monoclinic HfO2 (P21/c), complex formed by a hydrogen interstitial defect and a fluorine interstitial defect (H_i–F_i), charge -1, spin 1/2, about C1 symmetry, nucleus: Hf with 7 O at 2.04 to 2.25 Å, 3.52 Å from the atom with the most spin
functional: DFT-HSE06
remark: hardly checked against measurements for such a metal; this charge is never the stable one; the orbital term is left out, and may be large; the isotropic part lacks core polarization
¹⁷⁷Hf HFC principal value A_ii (lowest in magnitude): 11.3 MHz
hafnium-177 hyperfine interaction tensor eigenvalue with the middle absolute value: 12.3 MHz
principal component of A(¹⁷⁷Hf) with the largest absolute value: 12.6 MHz